With LAK on r2SCAN geometries, we obtain for an O atom (bonded to 1 In and 2 Ga at 1.88 to 2.26 Å) (the lower in coupling of 2 such) in amorphous ternary oxide containing indium and gallium in a mole ratio of 1 to 1 (defect-free, melt-quenched sample 5) (remark: such values missed their lab check; a learned potential made the glass) an electric quadrupole coupling constant C_Q of the O-17 nucleus of 2.98 MHz.
With LAK on r2SCAN geometries, we obtain for an O atom (bonded to 4 Zn at 1.94 to 2.09 Å) in amorphous ternary oxide containing gallium and zinc in a mole ratio of 1 to 5 (defect-free, melt-quenched sample 3) (remark: such values missed their lab check; a learned potential made the glass) an electric quadrupole coupling constant C_Q of the O-17 nucleus of -2.47 MHz.
Calculations on an O atom (bonded to 1 In, 1 Ga and 2 Zn; 3.74 Å from the defect) at interstitial H (charge +1; as a hydroxyl; nearest metals Ga at 2.3 Å, Ga at 2.6 Å, In at 2.7 Å, Zn at 3.0 Å and Ga at 3.2 Å) in amorphous multicomponent oxide with In, Ga and Zn cations in a mole ratio of 1:4:1 with DFT (r2SCAN) (remark: such values missed their lab check; a learned potential made the glass) yield an electric quadrupole coupling constant C_Q of the O-17 nucleus of -2.13 MHz and an electric field gradient asymmetry parameter of 0.62.
With r2SCAN with semicore states, we obtain for an O atom (bonded to 3 Ga at 1.94 to 1.97 Å) in amorphous ternary oxide containing gallium and zinc in a mole ratio of 5 to 1 (defect-free, melt-quenched sample 6) (remark: such values missed their lab check; a learned potential made the glass) an electric quadrupole coupling constant C_Q of the O-17 nucleus of 3.07 MHz.
Calculations on an O atom (bonded to 1 In and 2 Ga; 3.95 Å from the defect) at an O vacancy holding one H (charge -1; as H on metal; the missing O was bonded to 2 In and 2 Ga; nearest metals In at 1.6 Å, In at 2.1 Å, Ga at 2.2 Å, Ga at 2.3 Å and Zn at 3.4 Å) in amorphous multicomponent oxide with In, Ga and Zn cations in a mole ratio of 2:3:1 with LAK on r2SCAN geometries (remark: such values missed their lab check; a learned potential made the glass; metals trap two of the electrons, and in HSE06 such forms are almost never as stable as charge +1) yield an electric quadrupole coupling constant C_Q of the O-17 nucleus of 5.52 MHz.
With r2SCAN with semicore states, we obtain for an O atom (bonded to 1 Ga and 2 Zn at 1.80 to 1.95 Å) (the 2nd highest in coupling of 3 such) in amorphous ternary oxide containing gallium and zinc in a mole ratio of 1 to 1 (defect-free, melt-quenched sample 6) (remark: such values missed their lab check; a learned potential made the glass) an electric quadrupole coupling constant C_Q of the O-17 nucleus of 4.73 MHz.
Calculations on an O atom (bonded to 1 In and 3 Zn; 2.62 Å from the defect) at an O vacancy holding two H (charge +2; as one H on metal and a hydroxyl; the missing O was bonded to 3 In and 1 Zn; nearest metals In at 2.1 Å, In at 2.1 Å, Zn at 2.5 Å, In at 2.6 Å and Zn at 3.2 Å) in amorphous multicomponent oxide with In, Ga and Zn cations in a mole ratio of 2:1:3 with DFT (r2SCAN) (remark: such values missed their lab check; a learned potential made the glass) yield an electric quadrupole coupling constant C_Q of the O-17 nucleus of 2.59 MHz and an electric field gradient asymmetry parameter of 0.58.
Calculations on an O atom (bonded to 1 Ga and 2 Zn; 2.66 Å from the defect) at an O vacancy holding one H (charge +1; as H on metal; the missing O was bonded to 2 Ga and 2 Zn; nearest metals Zn at 1.7 Å, Ga at 1.9 Å, Ga at 2.3 Å, Zn at 2.4 Å and Ga at 3.4 Å) in amorphous multicomponent oxide with In, Ga and Zn cations in a mole ratio of 1:3:2 with HSE06 on r2SCAN geometries (remark: such values missed their lab check; a learned potential made the glass) yield an electric quadrupole coupling constant C_Q of the O-17 nucleus of -3.56 MHz.
With DFT (r2SCAN), we obtain for an O atom (bonded to 1 In, 2 Ga and 1 Zn; 2.65 Å from the defect) at an O vacancy (charge 0; the missing O was bonded to 2 In and 2 Ga; nearest metals Ga at 1.8 Å, In at 1.9 Å, Ga at 2.4 Å, In at 2.6 Å and Ga at 3.4 Å) in amorphous InGaZnO4 of low density (5.53 g/cm³) (remark: such values missed their lab check; a learned potential made the glass) an electric quadrupole coupling constant C_Q of the O-17 nucleus of 2.89 MHz and an electric field gradient asymmetry parameter of 0.89.
Calculations on an O atom (bonded to 1 In and 2 Ga; 2.83 Å from the defect) at interstitial H (charge +1; as a hydroxyl; nearest metals Ga at 2.2 Å, Ga at 2.5 Å, In at 2.6 Å, Ga at 2.8 Å and Ga at 3.0 Å) in amorphous ternary oxide containing indium and gallium in a mole ratio of 1 to 5 with HSE06 on r2SCAN geometries (remark: such values missed their lab check; a learned potential made the glass) yield an electric quadrupole coupling constant C_Q of the O-17 nucleus of 5.76 MHz.
With LAK on r2SCAN geometries, we obtain for an O atom (bonded to 2 Ga and 1 Zn at 1.81 to 1.95 Å) in amorphous multicomponent oxide with In, Ga and Zn cations in a mole ratio of 3:2:1 (defect-free, melt-quenched sample 7) (remark: such values missed their lab check; a learned potential made the glass) an electric quadrupole coupling constant C_Q of the O-17 nucleus of 4.48 MHz.
With r2SCAN with semicore states, we obtain for an O atom (bonded to 2 In, 1 Ga and 1 Zn at 1.99 to 2.29 Å) in amorphous In-Ga-Zn oxide (In:Ga:Zn = 1:2:1) (defect-free, quenched sample 7) (remark: such values missed their lab check; a learned potential made the glass) an electric quadrupole coupling constant C_Q of the O-17 nucleus of -2.67 MHz.
With LAK on r2SCAN geometries, we obtain for an O atom (bonded to 1 Ga and 2 Zn; 3.34 Å from the defect) at an O vacancy with one H 4.0 Å away (charge -1; as H on metal; the missing O was bonded to 1 Ga and 2 Zn; the metals nearest to the vacant site are Zn at 1.4 Å, Zn at 1.7 Å, Ga at 2.1 Å, Ga at 3.1 Å and Zn at 3.2 Å) in amorphous ternary oxide containing gallium and zinc in a mole ratio of 1 to 2 (remark: such values missed their lab check; a learned potential made the glass; metals trap two of the electrons, and in HSE06 such forms are almost never as stable as charge +1) an electric quadrupole coupling constant C_Q of the O-17 nucleus of 4.28 MHz.
Calculations on an O atom (bonded to 1 In, 1 Ga and 2 Zn; 2.92 Å from the defect) at an O vacancy (charge 0; the missing O was bonded to 2 In and 2 Zn; nearest metals In at 1.8 Å, In at 1.9 Å, Zn at 2.0 Å, Zn at 2.6 Å and Ga at 3.7 Å) in amorphous multicomponent oxide with In, Ga and Zn cations in a mole ratio of 5:1:6 with HSE06 on r2SCAN geometries (remark: such values missed their lab check; a learned potential made the glass) yield an electric quadrupole coupling constant C_Q of the O-17 nucleus of -3.70 MHz.
With LAK on r2SCAN geometries, we obtain for an O atom (bonded to 3 In at 2.03 to 2.12 Å) in amorphous ternary oxide containing indium and gallium in a mole ratio of 2 to 1 (defect-free, melt-quenched sample 4) (remark: such values missed their lab check; a learned potential made the glass) an electric quadrupole coupling constant C_Q of the O-17 nucleus of 5.07 MHz.
With HSE06 on r2SCAN geometries, we obtain for an O atom (bonded to 2 Ga and 1 Zn; 3.10 Å from the defect) at an O vacancy holding two H (charge +2; as one H on metal and a hydroxyl; the missing O was bonded to 2 Ga and 2 Zn; nearest metals Ga at 1.9 Å, Zn at 1.9 Å, Ga at 2.4 Å, Zn at 2.5 Å and Zn at 3.3 Å) in amorphous ternary oxide containing gallium and zinc in a mole ratio of 2 to 1 (remark: such values missed their lab check; a learned potential made the glass) an electric quadrupole coupling constant C_Q of the O-17 nucleus of 5.48 MHz.
With LAK on r2SCAN geometries, we obtain for an O atom (bonded to 2 In and 1 Ga; 2.53 Å from the defect) at an O vacancy holding one H (charge +1; as H on metal; the missing O was bonded to 2 In and 1 Ga; nearest metals Ga at 1.8 Å, In at 2.1 Å, In at 2.6 Å, In at 3.2 Å and In at 3.7 Å) in amorphous In-Ga-Zn oxide (In:Ga:Zn = 3:1:1) (remark: such values missed their lab check; a learned potential made the glass) an electric quadrupole coupling constant C_Q of the O-17 nucleus of 4.18 MHz.
With HSE06 on r2SCAN geometries, we obtain for an O atom (bonded to 2 In and 2 Zn; 3.75 Å from the defect) at an O vacancy holding one H (charge +1; as H on metal; the missing O was bonded to 3 In and 1 Zn; nearest metals In at 1.8 Å, In at 2.0 Å, Zn at 2.2 Å, In at 2.4 Å and In at 3.4 Å) in amorphous ternary oxide containing indium and zinc in a mole ratio of 5 to 1 (remark: such values missed their lab check; a learned potential made the glass; includes a lasting rearrangement of the glass) an electric quadrupole coupling constant C_Q of the O-17 nucleus of 2.15 MHz.
With LAK on r2SCAN geometries, we obtain for an O atom (bonded to 3 In and 1 Zn at 1.96 to 2.31 Å) in amorphous In-Zn oxide (In:Zn = 1:5) (defect-free, quenched sample 3) (remark: such values missed their lab check; a learned potential made the glass) an electric quadrupole coupling constant C_Q of the O-17 nucleus of 1.79 MHz.
With LAK on r2SCAN geometries, we obtain for an O atom (bonded to 4 In at 2.03 to 2.28 Å) in amorphous In-Ga oxide (In:Ga = 3:1) (defect-free, quenched sample 7) (remark: such values missed their lab check; a learned potential made the glass; the sign means little, as η is near 1) an electric quadrupole coupling constant C_Q of the O-17 nucleus of -1.32 MHz.
Calculations on an O atom (bonded to 3 In; 3.43 Å from the defect) at an O vacancy (charge +2; the missing O was bonded to 3 In; nearest metals In at 2.2 Å, In at 2.3 Å, In at 2.4 Å, In at 3.1 Å and In at 3.2 Å) in In₂O₃ (amorphous) with DFT (r2SCAN) (remark: such values missed their lab check; a learned potential made the glass) yield an electric quadrupole coupling constant C_Q of the O-17 nucleus of 4.52 MHz and an electric field gradient asymmetry parameter of 0.49.
Calculations on an O atom (bonded to 3 Ga; 3.06 Å from the defect) at an O vacancy (charge 0; the missing O was bonded to 3 Ga; nearest metals Ga at 1.7 Å, Ga at 1.7 Å, Ga at 2.1 Å, Ga at 3.1 Å and Ga at 3.2 Å) in amorphous Ga2O3 with LAK on r2SCAN geometries (remark: such values missed their lab check; a learned potential made the glass) yield an electric quadrupole coupling constant C_Q of the O-17 nucleus of 5.95 MHz.
With HSE06 on r2SCAN geometries, we obtain for an O atom (bonded to 1 In and 2 Zn; 3.49 Å from the defect) at an O vacancy (charge +2; the missing O was bonded to 2 In and 2 Zn; nearest metals Zn at 2.2 Å, Zn at 2.7 Å, In at 2.8 Å, In at 3.0 Å and Zn at 3.1 Å) in amorphous ternary oxide containing indium and zinc in a mole ratio of 1 to 2 (remark: such values missed their lab check; a learned potential made the glass) an electric quadrupole coupling constant C_Q of the O-17 nucleus of 2.94 MHz.
With DFT (r2SCAN), we obtain for an O atom (bonded to 1 In and 2 Ga; 2.93 Å from the defect) at an O vacancy holding two H (charge 0; as two H on metals; the missing O was bonded to 2 Ga; nearest metals Ga at 1.7 Å, Ga at 1.9 Å, Ga at 2.6 Å, In at 3.4 Å and In at 3.5 Å) in amorphous ternary oxide containing indium and gallium in a mole ratio of 1 to 2 (remark: such values missed their lab check; a learned potential made the glass; includes a lasting rearrangement of the glass) an electric quadrupole coupling constant C_Q of the O-17 nucleus of 5.19 MHz and an electric field gradient asymmetry parameter of 0.57.
Calculations on an O atom (bonded to 1 Ga and 3 Zn at 1.86 to 2.04 Å) in amorphous In-Ga-Zn oxide (In:Ga:Zn = 1:3:6) (defect-free, quenched sample 5) with r2SCAN with semicore states (remark: such values missed their lab check; a learned potential made the glass) yield an electric quadrupole coupling constant C_Q of the O-17 nucleus of -1.19 MHz.
With HSE06 on r2SCAN geometries, we obtain for an O atom (bonded to 2 In and 2 Ga; 2.70 Å from the defect) at an O vacancy holding two H (charge 0; as two H on metals; the missing O was bonded to 4 In; nearest metals In at 2.1 Å, In at 2.2 Å, In at 2.3 Å, In at 2.4 Å and Ga at 3.2 Å) in amorphous multicomponent oxide with In, Ga and Zn cations in a mole ratio of 4:1:1 (remark: such values missed their lab check; a learned potential made the glass) an electric quadrupole coupling constant C_Q of the O-17 nucleus of 4.33 MHz.
With HSE06 on r2SCAN geometries, we obtain for an O atom (bonded to 1 In and 3 Zn; 3.44 Å from the defect) at an O vacancy (charge +2; the missing O was bonded to 4 In; nearest metals In at 2.4 Å, In at 2.5 Å, In at 2.5 Å, In at 2.7 Å and Zn at 3.5 Å) in amorphous ternary oxide containing indium and zinc in a mole ratio of 2 to 1 (remark: such values missed their lab check; a learned potential made the glass) an electric quadrupole coupling constant C_Q of the O-17 nucleus of 2.63 MHz.